DFT results

crystal & symmetry & case & theory & nearest-neighbour distance dNN of Mn (neighbour: Sb), charge 0 [Å] & off-center displacement of Mn (charge state 0) [Å] & nearest-neighbour distance dNN of Mn (neighbour: Sb), charge -1 [Å] & off-center displacement of Mn (charge state -1) [Å] \\
\hline
GaAlSb2 & P-4m2 & manganese substituting for gallium (MnGa), ordered alloy & DD-RSH-CAM & 2.73 & 0.01 & 2.73 & 0.01 \\